First-principles data

HfO4Sn (Cmmm), +1% (001) biaxial strain / GGA-PBEsol / E(ε) − E(0): 2.374 meV per atom / average in-plane stress (tensile positive): 3.359 GPa